First-principles data

With r²SCAN+rVV10, we obtain for Cl3CoLi (Cmc21, #36) (antiferromagnetic order between adjacent (001) planes) a calculated minimum direct energy gap of 1.610 eV.